Calculated properties

Crystal & Space group & Method & Shear modulus [GPa] & Young's modulus [GPa] \\
\hline
SrTb$_{2}$Fe$_{2}$O$_{7}$ & P4$_{2}$/mnm, tetragonal & r²SCAN+U+rVV10 & 78 & 203 \\
Li$_{6}$Ni$_{2}$CuN$_{3}$ & R$\bar{3}$, rhombohedral & DFT (PBEsol) & 44 & 111 \\
KSr2Ni2O6 & C2/c & r²SCAN+U & 63 & 160 \\
Fe$_{3}$Rh$_{5}$Si$_{2}$ & P4/mbm, tetragonal & DFT (r2SCAN) & 79 & 210 \\
CuAl$_{2}$PN$_{4}$ & Pnma, orthorhombic & DFT (r2SCAN) & 104 & 268 \\
Ta$_{3}$MoNi$_{8}$Ga$_{4}$ & Pm$\bar{3}$m, cubic & DFT (r2SCAN) & 49 & 136 \\
AlV$_{2}$O$_{4}$ & C2/m, monoclinic & r²SCAN+U & 91 & 238 \\
Mn$_{2}$Pd$_{3}$S$_{6}$ & P$\bar{3}$m1, trigonal & DFT (r2SCAN) & 25 & 65 \\
CuAlTe2 & I-42d & r²SCAN+rVV10 & 27 & 70 \\
SrHo$_{2}$O$_{4}$ & Pnma, orthorhombic & r²SCAN+rVV10 & 73 & 185 \\
NaCrP$_{2}$S$_{6}$ & P2$_{1}$/c, monoclinic & DFT (r2SCAN) & 9 & 24 \\
NdFeO$_{3}$ perovskite & - & DFT (r2SCAN) & 82 & 215 \\
Cd$_{3}$Ti$_{5}$N$_{4}$ & P6$_{3}$/mmc, hexagonal & DFT (r2SCAN) & 89.5 & 223 \\
KSb & P2$_{1}$/c, monoclinic & r²SCAN+rVV10 & 8 & 21 \\
LiMoO$_{2}$ & R$\bar{3}$m, rhombohedral & r²SCAN+U & 44 & 116 \\
ZnSnP$_{2}$ & Pna2$_{1}$, orthorhombic & DFT (r2SCAN) & 43 & 108 \\
Be$_{3}$Al$_{2}$C$_{3}$ & P3m1, trigonal & DFT (r2SCAN) & 152 & 358 \\
LiMgMoN$_{3}$ & Cc, monoclinic & DFT (r2SCAN) & 46 & 118 \\
SrHfS$_{4}$ & P2$_{1}$, monoclinic & r²SCAN+rVV10 & 34 & 88 \\
BaSn$_{2}$ & P$\bar{3}$m1, trigonal & DFT (PBEsol) & 20 & 52 \\
CoAlSi & F$\bar{4}$3m, cubic & DFT (r2SCAN) & 61 & 162 \\
Li$_{2}$FeVO$_{4}$ & I$\bar{4}$m2, tetragonal & r²SCAN+U & 91 & 224 \\
Zr$_{6}$MnRu$_{3}$Al$_{2}$O$_{2}$ & R$\bar{3}$m, rhombohedral & DFT (PBEsol) & 88 & 228 \\
Mo3Co2BeC & Fd-3m & DFT (r2SCAN) & 138 & 351 \\
SrMnVO5 & C2/c & r²SCAN+U & 37 & 100 \\
Sc$_{3}$Ni$_{8}$Zn$_{3}$Al$_{2}$ & Pm$\bar{3}$m, cubic & DFT (r2SCAN) & 51 & 136 \\
Ni2Pd11InTe4 & P4/mmm & DFT (PBEsol) & 37 & 101 \\
NiMoN$_{2}$ & Amm2, orthorhombic & DFT (r2SCAN) & 133 & 347 \\
Ca$_{7}$Ru$_{2}$O$_{12}$ & R32, rhombohedral & DFT (r2SCAN) & 58 & 147 \\
MnAlO3 & P-1 & r²SCAN+U & 113 & 289 \\
Tc(NH$_{3}$)$_{2}$O(OH)$_{2}$ & C2, monoclinic & r²SCAN+rVV10 & 24 & 63 \\
Mn(NO$_{3}$)$_{2}$ & Pa$\bar{3}$, cubic & r²SCAN+U & 10 & 28 \\